## CaCe3Se4 (Cmmm)
HSE results
remark: doubtful: the reference from which the result counts may be unsound
heat of formation: -2.41 eV per atom

## Ti2Pd3NiGe3 (Amm2, no. 38)
GGA-PBEsol results
heat of formation: -0.54 eV per atom

## SrScFe4Ge4 (C2/m)
GGA-PBEsol results
heat of formation: -0.35 eV per atom

## In3Al2P5 (R3m, no. 160)
r²SCAN results
heat of formation: -0.49 eV per atom

## Hf3ZrP4O2 (Amm2, no. 38)
HSE results
remark: doubtful: it includes the strain energy of another functional's geometry
heat of formation: -1.68 eV per atom

## Ba5Sr3Ca2Zn2 (I4mm, no. 107), ordering with I4mm symmetry, 53% of pairs unlike
GGA-PBEsol results
heat of formation: -0.03 eV per atom

## FeRh2Ga3 (P4/mmm, no. 123)
vdW-DF-cx results
remark: doubtful: it includes the strain energy of another functional's geometry
heat of formation: -0.46 eV per atom

## NbWMoSe6 (Cm, no. 8)
rev-vdW-DF2 results
remark: doubtful: it includes the strain energy of another functional's geometry
heat of formation: -0.67 eV per atom

## LuNiZn4 (F-43m, no. 216)
rMS-RPBEl results
heat of formation: -0.19 eV per atom

## In2TiFCl4 (P4/mmm)
HSE results
heat of formation: -1.68 eV per atom

## Co2NiSn (P4/mmm)
RPA@PBEsol results
remark: doubtful: it includes the strain energy of another functional's geometry
heat of formation: 0.01 eV per atom

## SnClI (Pnma)
rev-vdW-DF2 results
heat of formation: -1.02 eV per atom

## Au5NiSb (P4/mmm, no. 123)
GGA-PBEsol results
heat of formation: 0.09 eV per atom

## Sc4Ir2Tl (R-3m, no. 166)
PET-OMAD-S (machine-learned potential) results
heat of formation: -0.66 eV per atom

## Ba3Sr3Zn2CdIn3 (Imm2)
AM05 results
remark: doubtful: it includes the strain energy of another functional's geometry
heat of formation: -0.31 eV per atom

## C2H6Hg (P21/c, no. 14)
optB88-vdW results
remark: doubtful: it includes the strain energy of another functional's geometry
heat of formation: -0.02 eV per atom